Computed values

amorphous phase of In-Ga-Zn-O with 3:1:1 cation stoichiometry, O atom (bonded to 1 In, 1 Ga and 1 Zn at 1.82 to 2.11 Å), defect-free, quenched sample 7 | DFT (r2SCAN) (remark: such values missed their lab check; a learned potential made the glass) | C_Q(¹⁷O): 5.17 MHz | quadrupolar asymmetry parameter ηQ: 0.85
m-HfO2, C_{O}-Sn_{Hf}, on the O site with 3 Hf neighbours at a mean 2.08 Å, net spin 1 μB at charge +1 and 2 μB at charge 0 | HISS (remark: one charge is never the lowest (negative U); the spin is unsure; other motions may carry the capture; one vibration describes it poorly; the host also self-traps holes; from an extrapolated curve; such barriers missed their lab check, and real ones can be far lower) | non-radiative hole-capture barrier by Marcus theory, starting from charge state 0: 0.00 eV
diamond (C), point defect Ni_{C}, charge -2, spin 1, about C3v symmetry, nucleus: C with 4 C at 1.53 to 1.55 Å, 3.92 Å from the atom with the most spin, mean of 6 alike | hybrid DFT (HSE06) | isotropic ¹³C hyperfine coupling constant: 12.0 MHz | b(¹³C) (where A∥ = a + 2b): 1.18 MHz | spin-up minus spin-down electron count in the atom's Voronoi cell: 0.018 electrons | atomic s spin population ρs (PAW sphere): 0.003 electrons | atomic p spin population ρp (PAW sphere): 0.010 electrons
gas-phase dissociation SnMe3(NiPr2) → SnMe2(NiPr2) + CH3 | B2GP-PLYP-D3(BJ)//ωB97X-D3(BJ) (remark: not checked against measurements) | bond cleavage energy at 0 K: 2.75 eV
glassy La2Si2O7, reaction Si-O + HF → Si-F + H-O of one molecule with one Si-O bond, lowest found in a search over such bonds | rev-vdW-DF2 on r2SCAN+rVV10 geometries (remark: the same calculation in r2SCAN+rVV10 missed its lab check on reaction energies; a learned potential made the glass; the search is unsure in glasses with a metal) | energy change on reaction, starting from the free gas and the gas-free glass (negative when favoured): -1.18 eV
2H-AlN, O_{N}-Zn_{Al}, charge +1, spin 1/2, about Cs symmetry, nucleus: O with 3 Al at 1.88 to 1.91 Å and 1 Zn at 2.15 Å, part of the defect, 3.34 Å from the atom with the most spin | r2SCAN on HSE06 geometries (remark: in a test radical the isotropic part was over 25% off the all-electron value) | ¹⁷O hyperfine coupling (Axx + Ayy + Azz)/3: 2.19 MHz | axial component of the ¹⁷O hyperfine tensor, (A∥ − A_iso)/2: -0.65 MHz
amorphous In-Zn oxide (In:Zn = 5:1), In atom (bonded to 6 O; 3.64 Å from the defect) (the higher in coupling of 2 such) at an O vacancy (charge 0; the missing O was bonded to 3 In; nearest metals In at 1.6 Å, In at 1.9 Å, In at 2.1 Å, In at 3.6 Å and In at 3.6 Å) | HSE06 on r2SCAN geometries (remark: such values missed their lab check, which had only other elements; a learned potential made the glass) | ¹¹⁵In quadrupole coupling C_Q (eQV_zz/h): 185 MHz
near-interface V_O, SiO2 on Si-strained Si0.75Ge0.25(001), 5.7 Å into the amorphous SiO2 from interface 1, total charge 0, reaction: Si-Si + a free H atom → Si• + H-Si, or a bridge of H | DFT (r2SCAN) (remark: one path at one site in one model; not checked against measurements) | barrier height for the reverse reaction: 1.71 eV